First-principles data

CaHfV2O8 in I-4m2 was studied in r²SCAN, where its mean phonon frequency (Ca) equals 253 cm-1, its mean phonon frequency (Hf) equals 137 cm-1, its mean phonon frequency (V) equals 430 cm-1 and its mean phonon frequency (O) equals 440 cm-1.
Within r²SCAN, Ru2SrP2 in I4/mmm, #139 is found to have a mean phonon frequency (Sr) of 103 cm-1, a mean phonon frequency (Ru) of 196 cm-1 and a mean phonon frequency (P) of 326 cm-1.
GdLa15O24 in C2, #5 was studied in r²SCAN, where its mean phonon frequency (La) equals 141 cm-1, its mean phonon frequency (Gd) equals 135 cm-1 and its mean phonon frequency (O) equals 332 cm-1.
Within r²SCAN, chalcopyrite ZnSiAs2 is found to have a mean phonon frequency (Zn) of 152 cm-1, a mean phonon frequency (Si) of 341 cm-1 and a mean phonon frequency (As) of 184 cm-1.
Cr3Pt in Pm-3n was studied in r²SCAN, where its mean phonon frequency (Cr) equals 211 cm-1 and its mean phonon frequency (Pt) equals 115 cm-1.
Within r2SCAN+rVV10, GaAs in P42/mnm is found to have a mean phonon frequency (Ga) of 174 cm-1 and a mean phonon frequency (As) of 183 cm-1.
Within r²SCAN, VCsO3 in Pbcm, #57 is found to have a mean phonon frequency (Cs) of 61 cm-1, a mean phonon frequency (V) of 405 cm-1 and a mean phonon frequency (O) of 408 cm-1.
Within r²SCAN, Pt2Ca2Ge in C2/c, #15 is found to have a mean phonon frequency (Ca) of 168 cm-1, a mean phonon frequency (Pt) of 95 cm-1 and a mean phonon frequency (Ge) of 155 cm-1.
KLiSi2O5 in P21 was studied in r²SCAN, where its mean phonon frequency (K) equals 106 cm-1, its mean phonon frequency (Li) equals 447 cm-1, its mean phonon frequency (Si) equals 594 cm-1 and its mean phonon frequency (O) equals 509 cm-1.
Ho3Mn3Ga2Si in P-62m was studied in r²SCAN, where its mean phonon frequency (Ho) equals 100 cm-1, its mean phonon frequency (Mn) equals 156 cm-1, its mean phonon frequency (Ga) equals 156 cm-1 and its mean phonon frequency (Si) equals 253 cm-1.
K3Nb3O6(BO3)2 in P31m was studied in r²SCAN, where its mean phonon frequency (K) equals 124 cm-1, its mean phonon frequency (Nb) equals 255 cm-1, its mean phonon frequency (B) equals 897 cm-1 and its mean phonon frequency (O) equals 438 cm-1.
Within r²SCAN, GaHoO3 in Pnma, #62 is found to have a mean phonon frequency (Ho) of 137 cm-1, a mean phonon frequency (Ga) of 243 cm-1 and a mean phonon frequency (O) of 442 cm-1.
CuFeCr4Se4S4 in F-43m was studied in r²SCAN, where its mean phonon frequency (Cu) equals 105 cm-1, its mean phonon frequency (Fe) equals 212 cm-1, its mean phonon frequency (Cr) equals 225 cm-1, its mean phonon frequency (Se) equals 161 cm-1 and its mean phonon frequency (S) equals 266 cm-1.
Within r²SCAN, VCsP2S7 in C2, #5 is found to have a mean phonon frequency (Cs) of 45 cm-1, a mean phonon frequency (V) of 204 cm-1, a mean phonon frequency (P) of 397 cm-1 and a mean phonon frequency (S) of 243 cm-1.
Within r²SCAN, BaSb2B2O7 in R32, #155 is found to have a mean phonon frequency (Ba) of 83 cm-1, a mean phonon frequency (Sb) of 174 cm-1, a mean phonon frequency (B) of 786 cm-1 and a mean phonon frequency (O) of 487 cm-1.
ScNbCo2Bi2 in Pmn21 was studied in r²SCAN, where its mean phonon frequency (Sc) equals 216 cm-1, its mean phonon frequency (Nb) equals 179 cm-1, its mean phonon frequency (Co) equals 210 cm-1 and its mean phonon frequency (Bi) equals 113 cm-1.
Within r²SCAN, Zn4Cu2Sr9O14 in C2/m, #12 is found to have a mean phonon frequency (Sr) of 142 cm-1, a mean phonon frequency (Cu) of 182 cm-1, a mean phonon frequency (Zn) of 193 cm-1 and a mean phonon frequency (O) of 362 cm-1.
SmPO4 in P6_422, #181 was studied in r²SCAN, where its mean phonon frequency (Sm) equals 137 cm-1, its mean phonon frequency (P) equals 654 cm-1 and its mean phonon frequency (O) equals 505 cm-1.
Within r2SCAN+rVV10, AgSn2As3 in Cc is found to have a mean phonon frequency of 140 cm-1, a Debye temperature of the mean phonon frequency of 268 K, a widest phonon gap of 28 cm-1, a zero point energy of 26.0 meV/atom and an isochoric specific heat at 298 K of 0.250 J/(g K).
Within r²SCAN, Ca3SiO5 in P6_3mc, #186 is found to have a mean phonon frequency (Ca) of 232 cm-1, a mean phonon frequency (Si) of 580 cm-1 and a mean phonon frequency (O) of 437 cm-1.
Within r2SCAN+rVV10, InAgSeS in I2_12_12_1, #24 is found to have a mean phonon frequency (Ag) of 69 cm-1, a mean phonon frequency (In) of 123 cm-1, a mean phonon frequency (Se) of 149 cm-1 and a mean phonon frequency (S) of 249 cm-1.
Within r2SCAN+rVV10, NbS2Br2 in C2/m, #12 is found to have a mean phonon frequency (Nb) of 226 cm-1, a mean phonon frequency (S) of 289 cm-1 and a mean phonon frequency (Br) of 127 cm-1.
Within r²SCAN, cubic Mg3B7O13Br is found to have a mean phonon frequency (Mg) of 279 cm-1, a mean phonon frequency (B) of 859 cm-1, a mean phonon frequency (O) of 614 cm-1 and a mean phonon frequency (Br) of 88 cm-1.
Zn12Sm in I4/mmm, #139 was studied in r²SCAN, where its mean phonon frequency (Sm) equals 114 cm-1 and its mean phonon frequency (Zn) equals 135 cm-1.
GaNiNb in F-43m, #216 was studied in r²SCAN, where its mean phonon frequency (Nb) equals 194 cm-1, its mean phonon frequency (Ni) equals 234 cm-1 and its mean phonon frequency (Ga) equals 189 cm-1.
Within r²SCAN, GaInMgF6 in P312, #149 is found to have a mean phonon frequency (Mg) of 343 cm-1, a mean phonon frequency (In) of 51 cm-1, a mean phonon frequency (Ga) of 253 cm-1 and a mean phonon frequency (F) of 297 cm-1.
MnRbBr3 in P6_3cm, #185 was studied in r2SCAN+U+rVV10, where its mean phonon frequency (Rb) equals 52 cm-1, its mean phonon frequency (Mn) equals 145 cm-1 and its mean phonon frequency (Br) equals 96 cm-1.
Within r2SCAN+U+rVV10, MoOF3 in Cm is found to have a mean phonon frequency (Mo) of 277 cm-1, a mean phonon frequency (O) of 475 cm-1 and a mean phonon frequency (F) of 314 cm-1.
InLa5S8 in I-4, #82 was studied in r²SCAN, where its mean phonon frequency (La) equals 105 cm-1, its mean phonon frequency (In) equals 67 cm-1 and its mean phonon frequency (S) equals 201 cm-1.
Within r2SCAN+rVV10, In5As3S3 in Pmm2, #25 is found to have a mean phonon frequency (In) of 121 cm-1, a mean phonon frequency (As) of 179 cm-1 and a mean phonon frequency (S) of 224 cm-1.
Within r²SCAN, Sc2MnMg2S6 in C2/m, #12 is found to have a mean phonon frequency (Mg) of 213 cm-1, a mean phonon frequency (Mn) of 127 cm-1, a mean phonon frequency (Sc) of 207 cm-1 and a mean phonon frequency (S) of 235 cm-1.
Within r²SCAN, OsPS in P2_1/c, #14 is found to have a mean phonon frequency (Os) of 178 cm-1, a mean phonon frequency (P) of 365 cm-1 and a mean phonon frequency (S) of 375 cm-1.